Computed values

[r²SCAN] Li2MgZnN2 [R3m], neutral Mg vacancy, 24-atom cell: average outward displacement of the defect's nearest neighbors = 0.120 Å, maximum host-atom displacement = 0.451 Å